Simulation summary

crystal; space group; system; functional; remark; result
HfZrO4; Pc; Mg on Hf's site next to a vacancy of O, on the O site with 2 Hf + 1 Zr neighbours at a mean 2.11 Å, net spin 1 μB at charge +1 and 0 μB at charge 0; DD-r2SCAN; "one charge is never the lowest (negative U); the host itself traps this carrier about as well"; "(+/0) thermodynamic transition level above the valence band edge 1.14 eV; (+/0) thermodynamic transition level below the conduction band edge 5.19 eV"
hexagonal boron nitride; -; B_{N}–C_{N} pair, at the measured lattice, charge +1, atom: B with 3 B at 1.55 to 1.90 Å and 1 C at 1.68 Å, part of the defect; r2SCAN ΔSCF; such values missed their lab check, which had only other elements; initial-state contribution to the B 1s core-level shift relative to the perfect crystal 0.78 eV